| Compound | Symmetry | System | Functional | Coherence fraction κC/(κP + κC) at 300 K from r2SCAN BTE calculations with one element's mass modified [%] | 4-phonon to total scattering rate ratio τ_4ph⁻¹/τ_tot⁻¹ for heat-carrying modes with one element's mass rescaled (phonon BTE, r2SCAN, 300 K) [%] | Λ50 at 300 K (phonon BTE, r2SCAN, mass of one element changed) [nm] | Lattice thermal conductivity along the a axis at 300 K from the Boltzmann transport equation in r2SCAN with the atomic mass of one element changed [W/(m K)] | κl,b (300 K, BTE, r2SCAN, mass substitution on one element) [W/(m K)] | c-axis lattice thermal conductivity at 300 K from the Boltzmann transport equation in r2SCAN with the atomic mass of one element altered [W/(m K)] |
|---|---|---|---|---|---|---|---|---|---|
| wurtsalt ZnZrN2 | P3m1 | temperature: 300, grain: 20, mass of: N, mass: 4.0 | Boltzmann equation in r²SCAN, with N's mass set to 4 | 1.95 | 9.8 | 23.6 | 10.57 | 10.57 | 8.09 |
| RaPo | Fm-3m | temperature: 300, mass of: Po, mass: 127.6 | Boltzmann equation in r²SCAN, with Po's mass set to 127.6 | 0.53 | 17.6 | 31.5 | 4.42 | 4.42 | 4.42 |
| Nb₂TaNa₃O₆ | P-6m2 | temperature: 300, mass of: Ta, mass: 92.9 | Boltzmann equation in r²SCAN, with Ta's mass set to 92.9 | 0.89 | 6.7 | 39.4 | 39.47 | 39.47 | 6.08 |
| AcHO | F-43m | temperature: 300, mass of: H, mass: 19.0 | Boltzmann equation in r²SCAN, with H's mass set to 19 | 0.76 | 5.1 | 206.3 | 15.35 | 15.35 | 15.35 |